{"formula": "HBr adsorbed on α-cristobalite SiO2(101) with 4.9 F per nm²", "case": "coverage 0.61 per nm², intact", "xc": "rev-vdW-DF2//r²SCAN+rVV10", "remark": "not checked against measurements", "adsorption energy (negative if bound) [eV]": -0.19}
{"formula": "adsorbate-free Ta (110) facet", "case": "C atom (in CO; bonded to O, and to 3 Ta of the surface) of the adsorbed product of the step Ru(dmbd)(CO)3 → Ru(dmbd)(CO)2* + CO* (dmbd = 2,3-dimethylbutadiene), adsorption density 0.81 nm⁻²", "xc": "RPBE ΔSCF on r²SCAN+rVV10 geometries", "remark": "its lab check passed, but had no case like this; the product may have lower forms", "core-level C 1s binding energy (from the Fermi level, calibrated to one measured line) [eV]": 284.19}
{"formula": "phosphosilicate glass with one P to eight Si (modelled as Si32P4O74)", "case": "reaction Si-O + H2 → Si-H + H-O of one molecule with one Si-O bond, mean over 3 typical bonds", "xc": "r²SCAN on r²SCAN+rVV10 geometries", "remark": "the same calculation in r2SCAN+rVV10 missed its lab check on reaction energies; the glass is a bond-switching model", "reaction energy (from the free gas and the empty glass, negative if favourable) [eV]": 1.42}
{"formula": "Y2Zn17", "sg": "R-3m", "case": "structure optimized with r2SCAN", "xc": "LAK + Boltzmann transport with a constant relaxation time", "remark": "the same calculation in r2SCAN missed its lab check on Hall coefficients for a constant mean free path; the mean Hall coefficient's sign depends on the scattering that is assumed; may not be converged", "ordinary weak-field Hall coefficient at 295 K (negative if electron-like) (field along a) [×10⁻¹⁰ m³/C]": -1.12, "ordinary weak-field Hall coefficient at 295 K (negative if electron-like) (field along c) [×10⁻¹⁰ m³/C]": 0.296, "ordinary weak-field Hall coefficient at 295 K (negative if electron-like) (averaged over directions) [×10⁻¹⁰ m³/C]": -0.649}
{"formula": "thermal ALD of Ni2Si on Ni-terminated δ-Ni2Si(100) (axes b < a < c) from NiCp(NO), then SiHCl3, then H2", "case": "doses: 10 Pa for 2 s then 100 Pa for 10 s then 100 Pa for 10 s, with 5 s purges", "xc": "a mean-field microkinetic model on RPBE//rev-vdW-DF2 (worse than guessing on published processes)", "remark": "this model missed its lab check; the precursor already loosens a ligand as it lands; the model has no sink for the precursor's carbon, so any that stays limits growth; some by-products' volatility is assumed; etching; that may be false, as this functional puts deposition too far uphill; the amount may depend on the film's assumed reach; etching may be this functional's error", "net Ni growth per cycle (400 °C) [atoms/nm²]": -10, "net Si growth per cycle (400 °C) [atoms/nm²]": -5.0}
{"formula": "rhodium aluminide (RhAl)", "sg": "Pm-3m", "case": "jump of one matrix rhodium atom into an adjacent vacant rhodium site, hop length 2.98 Å, hop vector (1, 0, 0) in units of the lattice vectors a, b, c", "xc": "LAK + a wind-force scattering model", "remark": "the same calculation in r2SCAN missed its lab check; the scattering model may not suit this case; its sign is often wrong in transition metals", "electron-wind coefficient K, the wind's effective charge times the resistivity (negative if pushed along the electron flow) (current along the jump) [μΩ cm]": 87}
{"formula": "neutral He atom interacting with a neutral Sr atom in vacuum", "case": "lowest unrestricted SCF solution located", "xc": "scalar-relativistic r²SCAN", "net number of unpaired spins (2.2 Å apart)": 0.00, "net number of unpaired spins (2.4 Å apart)": 0.00, "net number of unpaired spins (2.6 Å apart)": 0.00, "net number of unpaired spins (2.8 Å apart)": 0.00, "net number of unpaired spins (3 Å apart)": 0.00, "net number of unpaired spins (3.25 Å apart)": 0.00}
{"formula": "bare (110) face of tungsten", "case": "reaction Hf(NMe2)4 → Hf(NMe2)3* + NMe2* (Hf(NMe2)4 = tetrakis(dimethylamido)hafnium) at a full inhibitor layer of butylamine (bound by BuNH2 → C4H10N* + ½ H2; 6.1 per nm²), less one molecule per cell,, 1.48 nm² supercell", "xc": "r²SCAN+rVV10", "remark": "not checked against measurements; from a constrained structure, not a true saddle", "transition-state energy (relative to the separated reactants) [eV]": 5.71, "activation barrier (from the adsorbed state) [eV]": 6.34, "shift of the transition-state energy by the inhibitor (inhibited less uninhibited surface, each at its best site) [eV]": 9.29}
{"formula": "a-Al2O3 (7.2 OH/nm²)", "case": "reaction O-H* + benzaldehyde → O-(benzaldehyde·H)*, lateral cell area 1.11 nm², under 10 Pa of gas", "xc": "transition-state theory on r²SCAN+rVV10", "remark": "this method missed its lab check on sticking probabilities; a higher saddle may lie on the way; no saddle was found; one patch of a glass that a learned potential made; other bonds change too; the path is probably at a poor site; the slab has a lower form", "log10 of the forward rate per site in s⁻¹, ignoring the reverse reaction (250 °C)": 4.3}
{"formula": "H interstitial in 1:3:6 (In:Ga:Zn) amorphous In-Ga-Zn oxide", "xc": "DD-PBE0", "remark": "a learned potential made the glass; not checked against measurements", "standard deviation over sites of the lowest single-hop barrier (charge +1, the proton moves to another O) [eV]": 0.22}
{"formula": "the gas-phase dissociative ionization e⁻ + ZrF4(PMe3) → ZrF4 + PMe3⁺ + 2 e⁻", "xc": "PBE0-D3(BJ)//ωB97X-D3(BJ)", "remark": "not checked against measurements", "thermochemical threshold energy at 0 K [eV]": 8.46}
{"formula": "m-phase HfO2 (P21/c) with a silicon content of 6.25% of all cations", "case": "in-plane lattice fixed to the polar phase's (111) plane at -2% biaxial strain, most stable orientation of this phase, one Hf30Si2O64 special quasirandom structure", "xc": "DFT (PBEsol)", "remark": "not checked against measurements; the monoclinic phase is strongly distorted", "mean static permittivity (at fixed strain)": 21.4, "static permittivity normal to the film (at fixed strain, with its long axis at about 55° to the film's normal, its twofold axis at about 55° to the film's normal and the normal within its acute angle)": 19.8, "mean optical permittivity": 4.87, "lowest principal static permittivity (at fixed strain)": 15.5, "middle principal static permittivity (at fixed strain)": 21.0, "highest principal static permittivity (at fixed strain)": 27.7}
{"formula": "an adlayer of CH on Ru/Si-terminated CsCl-type RuSi(110)", "case": "0.97 nm² cell", "xc": "RPBE//rev-vdW-DF2", "remark": "not checked against measurements", "mean formation energy per adsorbate (12.3 per nm², against CH4(g) and H2(g)) [eV]": 2.24}
{"formula": "bare (0001) face of cobalt", "case": "reaction Ti(NMe2)4 → Ti(NMe2)3* + NMe2* (Ti(NMe2)4 = tetrakis(dimethylamido)titanium), 0.84 nm² supercell", "xc": "RPBE//r²SCAN+rVV10", "remark": "r2SCAN+rVV10 missed its lab check on barriers; crowded by its periodic images; the saddle may be that of another motion", "activation barrier (from the adsorbed state) [eV]": 0.24, "transition-state energy (relative to the separated reactants) [eV]": 1.68}
{"formula": "zircon-type hafnium orthosilicate", "case": "oxygen–silicon divacancy (VO–VSi), q = -1, S = 1/2, approximately C1 symmetry", "xc": "PBEsol on HSE06 geometries", "remark": "this charge is never the stable one", "net spin on all the Hf atoms [electrons]": 0.00, "net spin on all the O atoms [electrons]": 0.99, "net spin on all the Si atoms [electrons]": 0.01}
{"formula": "LuPtSn", "sg": "P-62m", "case": "r2SCAN structure", "xc": "r2SCAN meta-GGA", "product ρλ of resistivity and mean free path (constant mean free path, along a) [×10⁻¹⁶ Ω m²]": 47.1, "product ρλ of resistivity and mean free path (constant mean free path, along c) [×10⁻¹⁶ Ω m²]": 14.0, "product ρλ of resistivity and mean free path (constant mean free path, from the conductivity's mean over directions) [×10⁻¹⁶ Ω m²]": 26.3}
{"formula": "reaction CNH2* → NH2* + C* on Ni/Si-terminated NiSi(010) (axes b < a < c)", "xc": "RPBE//rev-vdW-DF2", "activation barrier from the adsorbed reactant [eV]": 0.99}
{"formula": "tungsten silicide (WSi2)", "sg": "I4/mmm", "case": "C11b-type, [100] tensile loading, transverse and shear stresses relaxed", "xc": "DFT (PBEsol)", "remark": "not checked against measurements; in r2SCAN an instability sets in before the peak", "engineering tensile strain at the peak stress [%]": 14.2}
{"formula": "one N atom replacing one O atom in amorphous In-Ga-Zn oxide (In:Ga:Zn atomic ratio 4:2:3)", "case": "parent site O, CN = 3: Ga 1.85 Å, In 2.09 Å, In 2.14 Å, Fermi level: CBM, references: ½N2, ½O2", "xc": "HISS", "remark": "a learned potential made the glass; not checked against measurements, and a related check on crystals missed; one site in one model; includes a lasting rearrangement of the glass", "formation energy (charge -1) [eV]": 4.19}
{"formula": "adsorbate-free Ru (0001) facet", "case": "C atom (bonded to H, 2 C and Ru; one of 5 alike) of intact adsorbed Ru(EtCp)2, adsorption density 0.99 nm⁻²", "xc": "r²SCAN on r²SCAN+rVV10 geometries", "remark": "at best metastable, as a reacted form is lower; the hole is probably overscreened in this small cell; a charge-transfer final state, so the main line may lie higher", "Bader charge of C (with the core hole, counting its charge) [e]": -1.23, "adsorbate's gain of Bader electrons with the core hole (which overstates the charge transfer)": 0.70}
{"formula": "zirconium mononitride (ZrN)", "sg": "Fm-3m", "case": "molybdenum diffusion by exchange with a vacancy, Zr sublattice, paired with V_Zr, rich limits at the elemental references or the onset of spontaneous vacancy formation, other compounds not considered", "xc": "PBEsol on r²SCAN geometries", "remark": "the same calculation in r2SCAN missed its lab check; diffusion in real samples may be far faster", "activation energy of diffusion with equilibrium vacancies (Zr-rich) [eV]": 6.91, "activation energy of diffusion with equilibrium vacancies (N-rich) [eV]": 3.94}
{"formula": "a-InGaZnO (In:Ga:Zn = 1:3:2)", "case": "O atom (neighbours Ga at 1.88 Å (which has 4 O), Ga at 1.90 Å (4 O), Ga at 1.99 Å (5 O); 3.3 Å from the defect) at an O vacancy (charge +2; the missing O was bonded to 1 In, 1 Ga and 1 Zn; nearest metals Zn at 2.4 Å, In at 2.5 Å, Ga at 2.8 Å, Zn at 3.1 Å and Zn at 3.3 Å)", "xc": "r²SCAN ΔSCF", "remark": "not checked against measurements; a learned potential made the glass; without the cell's charged background, about 0.2 eV higher per unit of positive charge", "core-level O 1s binding-energy shift (relative to its element's mean in the defect-free film) [eV]": 0.42}
{"formula": "gas-phase dissociative ionization e⁻ + BCl2(OiPr) → BCl(OiPr) + Cl⁺ + 2 e⁻", "xc": "B2GP-PLYP-D3(BJ)//ωB97X-D3(BJ)", "remark": "not checked against measurements", "thermochemical threshold energy at 0 K [eV]": 17.96}
{"formula": "amorphous Ga2O3", "case": "O atom (bonded to 4 Ga; to 3 Ga without the defect; 3.80 Å from the defect) at an O vacancy (charge +2; the missing O was bonded to 3 Ga; nearest metals Ga at 1.9 Å, Ga at 2.0 Å, Ga at 2.1 Å, Ga at 2.7 Å and Ga at 2.9 Å)", "xc": "HSE06 on r²SCAN geometries", "remark": "such values missed their lab check; a learned potential made the glass", "quadrupole coupling C_Q of ¹⁷O [MHz]": 3.47}
{"formula": "AlMe2Cl adsorbed on bare Si(100), with buckled dimers (p(2×2))", "case": "coverage 0.85 per nm², intact", "xc": "r²SCAN+rVV10", "remark": "this method missed its lab check; partly dissociated, with a bond stretched by over 18%; at best metastable, as a reacted form is lower in r2SCAN+rVV10", "adsorption energy (against half a free [AlMe2Cl]2 molecule) [eV]": -1.26}
{"formula": "amorphous SiC:H dielectric whose H atomic fraction is 42% (represented by Si40C44H60)", "case": "reaction Si-Si + H2O → Si-OH + H-Si of one molecule with one Si-Si bond, at a 2.41 Å bond chosen as representative, where the Si under attack is bound to 3 C and 1 Si and the departing Si to 3 C and 1 Si, the latter's back bonds at 100°, 104° and 118° to the bond", "xc": "r²SCAN+rVV10", "remark": "the glass is a bond-switching model; the highest of 2 saddles", "zero-point correction to the transition-state energy (relative to the free gas and the empty glass) [eV]": -0.04}
{"formula": "H elimination step Mo(N(CH3)2)4(ad) → Mo(CH3NCH2)(N(CH3)2)3(ad) + H(ad) on Si-modified Mo(110) (11.4 Si adatoms/nm²)", "case": "surface cell area 1.75 nm²", "xc": "harmonic transition-state theory on optB88-vdW//rev-vdW-DF2", "remark": "the same calculation in rev-vdW-DF2 missed its lab check on clean surfaces' barriers; may be too fast, as any rise to the separated fragments isn't counted", "log10 of the reaction probability per collision from the gas (300 °C)": 0.0}
{"formula": "aqueous etch step in which H2O, aided by ethylenediamine (en), breaks the Si-O bond of the SiO2 model cluster SiF3-OSi(OH)3", "case": "associative attack at 1 molar etchant, with 3 more water molecules included explicitly", "xc": "ωB97M-V/SMD//B3LYP-D4", "remark": "this method missed its lab check; the change with temperature is unreliable", "Gibbs energy barrier at 80 °C (largest rise from the reactants or any minimum reached first) [kJ/mol]": 39.2, "log10 of the Eyring rate per bond in s⁻¹ (80 °C, 1 mol/L of etchant)": 7.1}
{"formula": "HfCl4* → HfCl3* + Cl* on Si-terminated HfSi(210) (b < c < a)", "xc": "harmonic transition-state theory on r²SCAN+rVV10//rev-vdW-DF2", "remark": "the same calculation in rev-vdW-DF2 missed its lab check on barriers", "log10 of the forward rate constant in s⁻¹ (200 °C)": 8.2, "log10 of the forward rate constant in s⁻¹ (300 °C)": 9.0, "log10 of the forward rate constant in s⁻¹ (400 °C)": 9.5, "log10 of the backward rate constant in s⁻¹ (300 °C, per site at unit coverages)": 8.5, "log10 of the reaction probability per collision from the gas (300 °C)": 0.0}
{"formula": "NH2/NH-terminated amorphous Si3N4 (4.3 NH2/nm², 4.3 NH/nm²)", "case": "reaction Ru(dmbd)(CO)3 → Ru(dmbd)(CO)2* + CO (Ru(dmbd)(CO)3 = tricarbonyl(2,3-dimethylbutadiene)ruthenium) at a full inhibitor layer of acetic acid (bound by AcOH + NH2* → C2H3O2* + NH3; 4.3 per nm²), less one molecule per cell,, 1.16 nm² supercell", "xc": "r²SCAN+rVV10", "remark": "an unconfirmed saddle; one patch of a glass that a learned potential made; the slab has a lower form", "reacting Ru-N distance at the transition state [Å]": 2.81, "reacting Ru-C distance at the transition state [Å]": 2.61}
{"formula": "a-InGaZnO (In:Ga:Zn = 5:1:3)", "case": "O atom (bonded to 2 In and 2 Zn; 3.17 Å from the defect) at an O vacancy holding two H (charge +2; as one H on metal and a hydroxyl; the missing O was bonded to 3 In and 1 Zn; nearest metals In at 2.1 Å, In at 2.1 Å, In at 2.6 Å, Zn at 2.7 Å and In at 3.6 Å)", "xc": "r2SCAN meta-GGA", "remark": "such values missed their lab check; a learned potential made the glass; includes a lasting rearrangement of the glass", "quadrupole coupling C_Q of ¹⁷O [MHz]": -2.26, "field-gradient asymmetry η": 0.43}
{"formula": "Ir(111), with a quarter layer of O in fcc hollows (2×2)", "case": "C atom (in C3H9Si; bonded to 3 H and Si; one of 3 alike) of reacted SiHMe3 (split into C3H9Si (on O) and H (on O)), coverage 0.98 per nm²", "xc": "r²SCAN ΔSCF on r²SCAN+rVV10 geometries", "remark": "its lab check passed, but had no case like this; other products may be lower", "core-level C 1s binding energy (from the Fermi level, calibrated to one measured line) [eV]": 283.51}